Calculated properties

compound, space group, theory, mean electron mass [electron masses]
CaCrO4, No. 63, r2SCAN, 1.60